| Formula | Symmetry | Method | Remark | K/μ | Speed of sound (longitudinal) [km s⁻¹] | Transverse speed of sound [km s⁻¹] | Mean sound velocity vm [km s⁻¹] | Debye temperature θD [K] | Minimum lattice contribution to the thermal conductivity [W/(m K)] |
|---|---|---|---|---|---|---|---|---|---|
| ZrAgAuZn | F-43m | DFT (r2SCAN) | metallic, and in good metals electrons carry most of the heat | 4.39 | 3.96 | 1.66 | 1.87 | 215 | 0.60 |